Task: estimate the HSE06 result for IrB2 [Pmmn, #59].
Answer: calculated VBM–CBM gap 0.00 eV

Task: estimate the HSE06 result for SrPbLa2Ni2Ru2O12 [P1, #1].
Answer: calculated VBM–CBM gap 1.95 eV